[r2SCAN+rVV10] monoclinic AlInO4Zn in No. 10: volume = 11.1 Å³/atom